Simulation summary

With r2SCAN+rVV10, we obtain for tetragonal Na₂Ru₃Rh₃P₅ (sodium ruthenium rhodium phosphide) (I4̄m2) a computed band gap of 0.0 eV. With PBEsol, we obtain for hexagonal La-Zn-Ga compound LaZnGa (P6₃/mmc) a density of 6.76 g/cm³ and a states at Fermi level of 0.62 per eV per atom. Calculations on monoclinic Ag1 Cl6 Rb2 Sb1 (P2₁/c) with r2SCAN+rVV10 yield a volume of 28 Å³ per atom. With r2SCAN+rVV10, we obtain for cubic O6 Si1 Sr2 Ti1 (Fm3̄m) a computed least direct gap of 2.80 eV.